hydroxylated monoclinic HfO2(-111), with 2.3 terminal OH, 2.3 bridging OH and 2.3 H2O per nm², C atom (bonded to O and 2 C) of intact adsorbed hexafluoroacetylacetone (enol), coverage 0.76 per nm² by r²SCAN ΔSCF on r²SCAN+rVV10 geometries (remark: not checked against measurements; at best metastable, as a reacted form is lower; a bond of the surface opens) → core-level C 1s binding-energy shift (relative to C bonded to O and 2 C in gaseous Hhfac, 1.23, 1.43 and 1.54 Å from its heavy neighbours) -2.55 eV, initial-state part of the C 1s shift (relative to C bonded to O and 2 C in gaseous Hhfac, 1.23, 1.43 and 1.54 Å from its heavy neighbours) -1.14 eV, final-state (screening) part of the C 1s shift (relative to C bonded to O and 2 C in gaseous Hhfac, 1.23, 1.43 and 1.54 Å from its heavy neighbours) -1.41 eV